Simulation summary

At the r2SCAN+rVV10 level, C10H14B2CdCl4N2O4 [P-1] shows a conduction-band effective mass of 5.20 m_0.